Calculated properties

At the PET-MAD-S 1.6 (machine-learned potential) level, CdTe (cadmium(II) telluride) shows a longitudinal acoustic velocity (polycrystalline average) of 2.911 km s⁻¹, an isotropic aggregate V_S of 1.224 km s⁻¹ and an elastic-constant Debye temperature T_D of 125.7 K. Experiment gives it a longitudinal speed of sound of 3.35 km/s (zincblende), a transverse speed of sound of 1.7 km/s (zincblende, 300 K) and a Debye temperature of 160 K (calorimetric, limit T to 0 K).